Computed values

According to DFT-r2SCAN, the nearest metal to an H on metal at an O vacancy holding two H (charge 0) in low-density amorphous InGaZnO4 (4.75 g/cm³) (remark: such values missed their lab check; a learned potential made the glass; some sites include a lasting rearrangement of the glass) has a size of the quadrupole coupling C_Q of ⁶⁷Zn (mean over 6 sites where that is Zn) of 20.4 MHz, a size of the quadrupole coupling C_Q of ⁶⁷Zn (lowest of 6 sites where that is Zn) of 8.5 MHz, a size of the quadrupole coupling C_Q of ⁶⁷Zn (highest of 6 sites where that is Zn) of 29.7 MHz, a scatter (1σ) of the size of the quadrupole coupling C_Q of ⁶⁷Zn (over 6 sites where that is Zn) of 7.8 MHz, a size of the quadrupole coupling C_Q of ⁷¹Ga (mean over 8 sites where that is Ga) of 19.6 MHz and a size of the quadrupole coupling C_Q of ⁷¹Ga (lowest of 8 sites where that is Ga) of 5.2 MHz.

According to LAK on r2SCAN geometries, the metal atom (of those within 4 Å) whose 1s level changes most at an O vacancy (charge +2) in amorphous mixed oxide of indium, gallium and zinc in the atomic proportions 2:3:1 (remark: such values missed their lab check; a learned potential made the glass; some sites include a lasting rearrangement of the glass) has a size of the quadrupole coupling C_Q of ⁶⁷Zn (mean over 4 sites where that is Zn) of 23.1 MHz, a size of the quadrupole coupling C_Q of ⁶⁷Zn (lowest of 4 sites where that is Zn) of 17.6 MHz, a size of the quadrupole coupling C_Q of ⁶⁷Zn (highest of 4 sites where that is Zn) of 27.1 MHz, a scatter (1σ) of the size of the quadrupole coupling C_Q of ⁶⁷Zn (over 4 sites where that is Zn) of 4.2 MHz, a size of the quadrupole coupling C_Q of ⁷¹Ga (mean over 18 sites where that is Ga) of 24.3 MHz and a size of the quadrupole coupling C_Q of ⁷¹Ga (lowest of 18 sites where that is Ga) of 6.2 MHz.

According to DFT-r2SCAN, the nearest metal to an H on metal at interstitial H (charge -1) in amorphous mixed oxide of indium, gallium and zinc in the atomic proportions 2:1:3 (remark: such values missed their lab check; a learned potential made the glass; some sites aren't minima in HSE06; some sites include a lasting rearrangement of the glass; most sites probably have a lower form) has a size of the quadrupole coupling C_Q of ⁶⁷Zn (mean over 17 sites where that is Zn) of 19.1 MHz, a size of the quadrupole coupling C_Q of ⁶⁷Zn (lowest of 17 sites where that is Zn) of 8.3 MHz, a size of the quadrupole coupling C_Q of ⁶⁷Zn (highest of 17 sites where that is Zn) of 37.9 MHz and a scatter (1σ) of the size of the quadrupole coupling C_Q of ⁶⁷Zn (over 17 sites where that is Zn) of 6.9 MHz.

At the LAK on r2SCAN geometries level, a metal with a share of the trapped electrons at an O vacancy (charge 0) in amorphous GaZnO_x (Ga/Zn = 1/2) (remark: such values missed their lab check; a learned potential made the glass; some sites include a lasting rearrangement of the glass) shows a size of the quadrupole coupling C_Q of ⁶⁷Zn (mean over 24 sites where that is Zn) of 25.2 MHz, a size of the quadrupole coupling C_Q of ⁶⁷Zn (lowest of 24 sites where that is Zn) of 9.0 MHz, a size of the quadrupole coupling C_Q of ⁶⁷Zn (highest of 24 sites where that is Zn) of 49.3 MHz, a scatter (1σ) of the size of the quadrupole coupling C_Q of ⁶⁷Zn (over 24 sites where that is Zn) of 11.7 MHz, a size of the quadrupole coupling C_Q of ⁶⁷Zn (mean over the 4 sites where it's bonded to 2 O) of 44.8 MHz and a size of the quadrupole coupling C_Q of ⁶⁷Zn (mean over the 19 sites where it's bonded to 3 O) of 20.9 MHz.